First-principles data

At the r²SCAN level, the La-Rh-Cu-Al compound LaRhCuAl5 [Imm2] shows a volume of 18 Å3/atom.

According to r²SCAN, the Ba-Ca-In-Ga compound BaCaInGa [F-43m] has a Ba 5p electron count per atom (filled states) of 5.9, a band center ε_5p − EF of occupied Ba states of -13.61 eV, an In 5s electron count per atom (filled states) of 1.6, a band center ε_5s − EF of occupied In states of -5.10 eV, an In 5p electron count per atom (filled states) of 2.7 and a band center ε_5p − EF of occupied In states of -1.20 eV.

At the r²SCAN level, Cu5Zn7In [Imm2] shows a color coordinate L* of 92, an a* (CIELAB colour) of -1, a CIELAB b* of 2 and a chroma C* of 2.

According to r²SCAN, calcium europium vanadium oxide (CaEu2V2O8) [R-3m] has a CBM effective mass of 2.30 mₑ.